Computed values

At the DFT-PBEsol level, K2Li2HfSe4 [C2/m] shows an energy of formation of -1.31 eV/atom. At the DFT-HSE06 level, Mg3Sc4Hf [P4/mmm] (remark: doubtful: it includes the strain energy of another functional's geometry) shows an energy of formation of -0.03 eV/atom. According to MACE-MPA-0 (machine-learned potential), Sr2Pd2Ga [C2/c] has an energy of formation of -0.68 eV/atom. At the DFT-HSE06 level, SrCaZn2Sn2 [P3m1] (remark: doubtful: it includes the strain energy of another functional's geometry) shows an energy of formation of -0.54 eV/atom. At the SevenNet-l3i5 (machine-learned potential) level, Ba2Sr3Ta4O15 [P3m1] shows an energy of formation of -3.02 eV/atom. According to mBEEF, SrTeF6 [C2/m] (remark: doubtful: it includes the strain energy of another functional's geometry) has an energy of formation of -2.94 eV/atom. According to DFT (LDA), potassium calcium bromide [R-3] (remark: doubtful: it includes the strain energy of another functional's geometry) has an energy of formation of -2.19 eV/atom. At the MACE-MPA-0 (machine-learned potential) level, Y6NiSiGe [P-6] shows an energy of formation of -0.49 eV/atom. According to BLYP, Mg3Au [P6_3cm] (remark: doubtful: it includes the strain energy of another functional's geometry) has an energy of formation of -0.50 eV/atom. According to DFT-r2SCAN, Cd2Zn6SeS5Te2 [Cm] has an energy of formation of -0.76 eV/atom. At the DFT-PBEsol level, Lu3Sc3Se4S4 [P-1] shows an energy of formation of -1.91 eV/atom. At the r2SCAN+SOC level, In4GaAlSb6 [C2] (remark: doubtful: it includes the strain energy of another functional's geometry) shows an energy of formation of 0.02 eV/atom.